Task: estimate the HSE06 hybrid DFT result for a Ru interstitial (Ru$_{i}$) in alpha-aluminium oxide (space group R$\bar{3}$c) (charge -1, spin 1/2, about C1 symmetry, nucleus: Ru with 4 O at 2.01 to 2.52 Å and 3 Al at 2.19 to 2.28 Å, part of the defect and with the most spin) (remark: not checked against measurements; this charge is never the stable one).
Answer: C$_{Q}$(¹⁰¹Ru) -162 MHz and asymmetry parameter η 0.77